ordered ZnSn0.5Si0.5As2 [No. 121]
functional: HSE06
lattice parameter a: 5.710 angstrom
c-axis lattice parameter: 11.50 angstrom
crystallographic density Dx: 5.114 g/cm^3
nearest-neighbor distance averaged over all atoms: 2.429 angstrom
closest atom–atom distance: 2.377 angstrom